Task: estimate the r2SCAN result for the (1 3 0) ZrSi2-type LuGe2 surface.
Answer: surface energy 1.06 J/m²